Mo6AgSe8 (R-3) by DFT (PBEsol) → volume per atom 20 A^3/atom
Sb2AsTe (R-3m, No. 166) by HSE06 hybrid DFT → calculated bandgap 0.0 eV
As2Se3 (C2/m, No. 12), -2% axial strain in the [010] direction by HSE06+D3 → calculated bandgap 1.1 eV; vs experiment: unstrained As2Se3 (amorphous): optical gap = 1.77 eV
Ca2CuWO6 (C2/m, No. 12), cell parameters taken from Sr2CuWO6 by r2SCAN meta-GGA → max. atomic spin moment ms 0.669 Bohr magnetons
CsHgScCl6 (P312, No. 149) by HSE06 hybrid DFT → bulk elastic modulus 15 GPa
Pt2PdFe9 (P4/mmm, No. 123) by PBEsol+SOC → magnetic moment 2.1 Bohr magnetons per atom
RbKLiSb (P-6m2, No. 187) by SevenNet-l3i5 (machine-learned potential) → bulk elastic modulus 16 GPa
NbRu2Al (P4/mmm) by DFT (PBEsol) → E_form -0.6 eV/atom
LiNbO2 (P63/mmc) by DFT (PBEsol) → hole eff. mass (directional harmonic avg.) 0.637 m_e
MnRu4Pb3 (I4/mmm, No. 139), biaxial ε∥ = +1.6%, (001) plane by r2SCAN meta-GGA → lattice strain perpendicular to the (001) planes -1.302 %
K3LuH2F4 (C2/m, No. 12), cell parameters taken from K3ScH2F4 by r2SCAN meta-GGA → calculated bandgap 4.9 eV
delafossite GaCuO2 (R-3m, No. 166) by r2SCAN meta-GGA → E_form -1.5 eV/atom
SrTaNO2 (Pmc21, No. 26) by TPSS → hole eff. mass (directional harmonic avg.) 0.709 m_e, median photon energy of the optical transitions 5.686 eV
Zn4NiCuGa2 (P4/mmm, No. 123) by PBEsol+SOC → near-Fermi-level density of states (DOS, window half-width ≈ 0.2 eV) 0.328 states/eV per atom
CaFe2B2 (I4/mmm, No. 139), under an applied pressure of 2 GPa by r2SCAN meta-GGA → magnetic moment 0.4 Bohr magnetons per atom
BaSi4O9 (C2, No. 5), cell parameters taken from PbSi4O9 by HSE06 hybrid DFT → elastic Debye temperature θD 525.0 K
Zr2TaS5Te (Cm), -0.5% biaxial strain in the (001) plane by HSE06+D3(BJ) (remark: doubtful) → near-Fermi-level density of states (DOS, window half-width ≈ 0.2 eV) 0.308 states/eV per atom
SbCuTe2 (P21/m) by r2SCAN meta-GGA → average Sb-site bond length (9 nearest neighbors) 3.327 Å
NbMoSe4 (Pm, No. 6) by rVV10 → near-Fermi-level density of states (DOS, window half-width ≈ 0.2 eV) 0.625 states/eV per atom, Hill-averaged shear modulus GH 27.95 GPa, Young's modulus E in the Hill approximation 70.53 GPa, νH 0.262
MoSn3S6Se2 (C2/m, No. 12), under an applied pressure of 3 GPa by r2SCAN meta-GGA → longest Sn bond length in the first coordination shell 2.677 Å, (V − V0)/V0 -6.377 %
CsPo (Pbam, No. 55) by DD-r2SCANH → calculated smallest valence-to-conduction band gap at the same k-point 1.748 eV
CrRh2Pb (I4/mmm) by MS0 → near-Fermi-level density of states (DOS, window half-width ≈ 0.4 eV) 0.387 states/eV per atom, max. atomic spin moment ms 3.051 Bohr magnetons
Sc6Ru3Pd2 (Immm, No. 71) by DFT (PBEsol) → E_form -0.6 eV/atom
Ta3Cr5 (Cmmm), -1.5% uniaxial strain along [010] by PET-OMAD-S (machine-learned potential) → strain energy Es 1.438 meV per atom, applied uniaxial stress (σ > 0 for tension) -2.305 GPa
kotulskite (PdTe) (P63/mmc, No. 194), +3.38% [1-100]/[0001] shear strain by SevenNet-l3i5 (machine-learned potential) → strain energy Es 1.219 meV per atom, shear stress σs 0.523 GPa
Cd4SSe2Te (P-4m2), +1% uniaxial strain along [001] by r2SCAN meta-GGA → average electron effective mass 0.10 m_e
ordered Hf0.25Zr0.5Ti0.25Te2 (P2/m, No. 10), under an applied pressure of 8 GPa by r2SCAN+D3(BJ) → calculated bandgap 0.0 eV
perovskite SrVO3 by r2SCAN+rVV10 → magnetic moment 0.2 Bohr magnetons per atom
InSnBi (P-43m, No. 215) by r2SCAN meta-GGA → ρ_calc 7.672 g/cm³, average nearest-neighbor distance 3.103 Å, unit-cell parameter a 7.263 Å, average In-site bond length (8 nearest neighbors) 3.147 Å
Mn2AlZn (P4/mmm, No. 123) by HSE06 hybrid DFT (remark: doubtful) → volume per atom 16 A^3/atom
PbMg2S3 (P3m1, No. 156) by MS0 → E_form -1.1 eV/atom
InSbO4 (Cmmm, No. 65), cell parameters taken from BiSbO4 by r2SCAN meta-GGA → Hill-averaged shear modulus GH 60.34 GPa, Young's modulus E in the Hill approximation 141.9 GPa, νH 0.175, isotropic aggregate VP 5.128 km/s, aggregate shear-wave velocity VS 3.217 km/s, elastic Debye temperature θD 434.9 K